Calculated properties

r²SCAN on r²SCAN+rVV10 geometries gives a free-standing (010) film of 6 cation layers cut from antipolar orthorhombic (Pbca) Hf0.5Zr0.5O2 (indexed on a 10.0 × 5.2 × 5.1 Å cell, Hf and Zr in alternate planes, with 2 × (O replaced by 2 F) on each face per 51 Å² cell) (remark: not checked against measurements) a surface energy γ (mean of both faces, relative to the crystal and free HF and H2O at 0 K) of -0.09 J/m2, a ΔE vs. bulk m-phase (P21/c) and free HF and H₂O at 0 K of 16.5 meV per cation, an E(parent bulk) − E(monoclinic P21/c bulk) of 40.9 meV per cation and an abs(E_vac(top face) − E_vac(bottom face)) of 0.17 eV. LDA on r²SCAN+rVV10 geometries gives an unsupported 6-cation-layer ZrO₂ (100) slab cleaved from the antipolar Pbca phase (-1.5% biaxially strained bare slab, indexed to a 10.1 × 5.3 × 5.1 Å cell) (remark: not checked against measurements; it may have no barrier to the lower form; only metastable) a surface energy γ (mean of both faces, relative to the equally strained crystal) of 2.04 J/m2, an E − E_bulk(monoclinic P21/c, unstrained) of 572.7 meV per cation and an abs(E_vac(top face) − E_vac(bottom face)) of 0.00 eV. one-shot HSE06 on r²SCAN+rVV10 orbitals and geometries gives an unsupported ultrathin film of rutile-phase GeO₂ (P42/mnm) consisting of 4 cation planes parallel to (110) (2×1 periodicity, peroxide formed by adding 1 O to each face per 36 Å² cell) (remark: not checked against measurements) a surface energy γ (mean of both faces, relative to the crystal and free O2 at 0 K) of 1.71 J/m2, an energy relative to bulk rutile (P42/mnm) and isolated O₂ at 0 K of 478.7 meV per cation, an E_ads per O bound as peroxide (vs. bare film + O₂, negative if favorable) of 1.534 eV and an ionization energy shift with respect to the bare film (referenced to the bulk band edge, average of both faces) of 0.13 eV. As measured, W (Im-3m) has a mean surface energy of 2.9 J/m² (crystal-vapour). RPBE on rescaled PBEsol geometries gives a (533)-oriented surface of W in Im-3m (unreconstructed (211) vicinal) (remark: not checked against measurements) a surface energy γ of 3.37 J/m2. PBEsol on r²SCAN+rVV10 geometries gives an unsupported 6-cation-layer HfO₂ (100) slab cleaved from the antipolar Pbca phase (indexing cell: 10.0 × 5.2 × 5.0 Å, adsorbates: none) (remark: not checked against measurements; it may have no barrier to the lower form; only metastable) a surface energy γ (mean of both faces) of 1.95 J/m2, an excess energy over the monoclinic bulk crystal (space group P21/c) of 575.3 meV per cation and an abs(E_vac(top face) − E_vac(bottom face)) of 0.00 eV.